Computed values

Q: What does ωB97X-D3(BJ) give for the transition state of the gas-phase protolysis Ru(CH3)Cp(CO)2 + N2H4 → Ru(NH2NH)Cp(CO)2 + CH4 (on the singlet potential energy surface)?
A: The length of the Ru-C bond being cleaved is 2.29 Å, the Mayer bond order of the scissile ruthenium–carbon bond is 0.56, the length of the H-N bond being cleaved is 1.30 Å, the Mayer bond order of the scissile hydrogen–nitrogen bond is 0.37, the forming Ru–N bond length is 2.09 Å and the MBO(Ru···N) for the bond being formed is 0.91.

Task: estimate the ωB97X-D3(BJ) result for gaseous Ru(CO)4(PH3) (name: tetracarbonyl(phosphine)ruthenium).
Answer: centre-to-ligand Ru–C distance 1.938 Å, Ru–P distance 2.310 Å, smallest C–Ru–C bond angle 90 degrees, largest C–Ru–C bond angle 179 degrees, minimum bond angle θ(C–Ru–P) 89 degrees and maximum C-Ru-P angle 118 degrees

Task: estimate the ωB97X-D3(BJ) result for the product complex of the gas-phase reaction Ru(dmpd)2 + Si(NH2)4 → Ru(NHSi(NH2)3)(dmpd) + Hdmpd (singlet; second reactant: a molecular model of an amino group; surface modeled: silicon nitride; Hdmpd: 2,4-dimethyl-1,3-pentadiene, dmpd: 2,4-dimethylpentadienyl).
Answer: Ru–C distance (bond broken in the reaction) 2.15 Å, ruthenium-carbon bond order from Mayer analysis for the bond that the reaction breaks 2.32, H–N distance (bond broken in the reaction) 2.23 Å, hydrogen-nitrogen bond order from Mayer analysis for the bond that the reaction breaks 0.03, r_Ru–N (bond formed during the reaction) 2.09 Å and Ru–N Mayer BO (bond made in the reaction) 0.63

Task: estimate the ωB97X-D3(BJ) result for gaseous Ru(CO)(N2)⁻ (doublet, anion of: carbonyl(dinitrogen)ruthenium).
Answer: Ru–C distance 1.840 Å, centre-to-ligand Ru–N distance 1.967 Å and C–Ru–N angle 179 degrees

Q: What does PBE0-D3(BJ) give for gaseous RuCp2?
A: The Ru-L bond length (L = C donor atom, central Ru) is 2.172 Å, the IAO charge on the central Ru is 0.58 e and the QTAIM charge on the central Ru atom is 0.61 e.

Q: What does ωB97X-D3(BJ) give for gaseous RuMe4⁺ (doublet, cation of: tetramethylruthenium)?
A: The centre-to-ligand Ru–C distance is 1.968 Å, the smallest C–Ru–C bond angle is 108 degrees and the largest C–Ru–C bond angle is 110 degrees.

Task: estimate the ωB97X-D3(BJ) result for the transition state of the gas-phase reaction Ru(C2H5)Cp(CO)2 + SiH(NH2)3 → RuHCp(CO)2 + Si(NH2)3(CH2CH3) (singlet path; second reactant: a molecular model of a hydride on nitride; surface modeled: silicon nitride).
Answer: length of the Ru-C bond being cleaved 2.20 Å, Mayer bond order of the scissile ruthenium–carbon bond 0.60, length of the Si-H bond being cleaved 2.04 Å, Mayer bond order of the scissile silicon–hydrogen bond 0.14, forming Ru–H bond length 1.56 Å and MBO(Ru···H) for the bond being formed 0.79

Task: estimate the ωB97X-D3(BJ) result for the transition state of the gas-phase reaction Ru(C2H5)Cp(CO)2 + cyclo[NHSiH2NHSiH2] → Ru(NHSiH2NHSiH2CH2CH3)Cp(CO)2 (singlet path; second reactant: a molecular model of a silazane ring of two Si; surface modeled: silicon nitride).
Answer: length of the Ru-C bond being cleaved 2.41 Å, Mayer bond order of the scissile ruthenium–carbon bond 0.33, length of the Si-N bond being cleaved 2.00 Å, Mayer bond order of the scissile silicon–nitrogen bond 0.54, forming Ru–N bond length 2.10 Å and MBO(Ru···N) for the bond being formed 0.44

Q: What does ωB97X-D3(BJ) give for the reactant complex of the gas-phase protolysis Ru(EtCp)2 + HCOOH → Ru(EtCp)(HCOO) + EtCpH (singlet; EtCpH: 1-ethylcyclopentadiene)?
A: The Ru–C distance (bond broken in the reaction) is 2.16 Å, the ruthenium-carbon bond order from Mayer analysis for the bond that the reaction breaks is 2.44, the H–O distance (bond broken in the reaction) is 0.99 Å, the hydrogen-oxygen bond order from Mayer analysis for the bond that the reaction breaks is 0.87, the r_Ru–O (bond formed during the reaction) is 3.55 Å and the Ru–O Mayer BO (bond made in the reaction) is 0.00.

Q: What does ωB97X-D3(BJ) give for the transition state of the gas-phase reaction Ru(C2H5)Cp(CO)2 + Si(OH)(NH2)3 → Ru(OSi(NH2)3)Cp(CO)2 + C2H6 (singlet path; second reactant: a molecular model of a silanol on nitride; surface modeled: silicon nitride)?
A: The length of the Ru-C bond being cleaved is 2.35 Å, the Mayer bond order of the scissile ruthenium–carbon bond is 0.51, the length of the H-O bond being cleaved is 1.35 Å, the Mayer bond order of the scissile hydrogen–oxygen bond is 0.24, the forming Ru–O bond length is 2.21 Å and the MBO(Ru···O) for the bond being formed is 0.28.

Task: estimate the ωB97X-D3(BJ) result for the reactant complex of the gas-phase ligand exchange Ru(EtCp)2 + AlH3 → RuH(EtCp) + AlH2(EtCp) (S = 0).
Answer: Ru–C distance (bond broken in the reaction) 2.15 Å, ruthenium-carbon bond order from Mayer analysis for the bond that the reaction breaks 2.30, Al–H distance (bond broken in the reaction) 1.59 Å, aluminum-hydrogen bond order from Mayer analysis for the bond that the reaction breaks 0.96, r_Ru–H (bond formed during the reaction) 4.68 Å and Ru–H Mayer BO (bond made in the reaction) 0.00

Task: estimate the ωB97X-D3(BJ) result for the gas-phase reaction Ru(EtCp)2 + Si(OH)(NH2)3 → Ru(OSi(NH2)3)(EtCp) + EtCpH (second reactant: a molecular model of a silanol on nitride; surface modeled: silicon nitride; EtCpH: 1-ethylcyclopentadiene).
Answer: reacting Ru-C bond length in reactant 1 2.16 Å, Mayer's bond order for the reacting ruthenium-carbon bond in the first-listed reactant 2.42, Ru Hirshfeld charge (first reactant) 0.30 e, H–O bond length (reacting bond, second reactant) 0.96 Å and H–O Mayer bond order in the second reactant (reacting bond) 0.94

Q: What does ωB97X-D3(BJ) give for the gas-phase reaction RuCp2 + Si(OH)(NH2)3 → Ru(OSi(NH2)3)Cp + CpH (second reactant: a molecular model of a silanol on nitride; surface modeled: silicon nitride)?
A: The reacting Ru-C bond length in reactant 1 is 2.17 Å, the Mayer's bond order for the reacting ruthenium-carbon bond in the first-listed reactant is 2.44, the Ru Hirshfeld charge (first reactant) is 0.30 e, the H–O bond length (reacting bond, second reactant) is 0.96 Å and the H–O Mayer bond order in the second reactant (reacting bond) is 0.94.

Task: estimate the ωB97X-D3(BJ) result for the transition state of the gas-phase reaction RuCp2 + Si(OH)3(Si(OH)3) → Ru(Si(OH)3)Cp + Si(OH)3(cyclo[CHCHCHCHCH]) (singlet path, step 2 of 2; second reactant: a molecular model of an oxygen vacancy, which is an Si-Si bond; surface modeled: silica).
Answer: Ru–C distance (bond broken in the reaction) 2.09 Å, ruthenium-carbon bond order from Mayer analysis for the bond that the reaction breaks 1.56, d(Si–Si) of the breaking bond 3.39 Å, MBO(Si–Si), bond broken by the reaction 0.05, r_Ru–Si (bond formed during the reaction) 2.30 Å and Ru–Si Mayer BO (bond made in the reaction) 0.99

Q: What does ωB97X-D3(BJ) give for the gas-phase reaction Ru(C2H5)Cp(CO)2 + SiH3OH → Ru(OSiH3)Cp(CO)2 + C2H6 (second reactant: a molecular model of a lone silanol, in its smallest model; surface modeled: silica)?
A: The reacting Ru-C bond length in reactant 1 is 2.13 Å, the Mayer's bond order for the reacting ruthenium-carbon bond in the first-listed reactant is 0.91, the Ru Hirshfeld charge (first reactant) is 0.33 e, the H–O bond length (reacting bond, second reactant) is 0.96 Å and the H–O Mayer bond order in the second reactant (reacting bond) is 0.94.

Q: What does ωB97X-D3(BJ) give for the gas-phase protolysis Ru(EtCp)2 + HCl → Ru(EtCp)Cl + EtCpH (EtCpH: 1-ethylcyclopentadiene)?
A: The reacting Ru-C bond length in reactant 1 is 2.16 Å, the Mayer's bond order for the reacting ruthenium-carbon bond in the first-listed reactant is 2.42, the Ru Hirshfeld charge (first reactant) is 0.30 e, the H–Cl bond length (reacting bond, second reactant) is 1.28 Å and the H–Cl Mayer bond order in the second reactant (reacting bond) is 0.99.